DFT results

Cd₂As₃I (space group C2/c) / DFT (PBEsol) / hole effective mass (harmonic mean over directions) 0.502 m_0